Calculated properties

compound	symmetry	case	theory	remark	top optical phonon [cm-1]
BaCu2GeS4	P3121	-	DFT (r2SCAN)	without LO-TO splitting	389
Ti₂CdC	R3m, No. 160	-	DFT (PBEsol)	without LO-TO splitting	660
ZnHgSeS	Cc, No. 9	-2.4% uniaxial strain along [010]	MACE-MPA-0 (machine-learned potential)	without LO-TO splitting	271
Z phase (CrTaN)	-	+1% biaxial strain in the (100) plane	HISS	without LO-TO splitting	623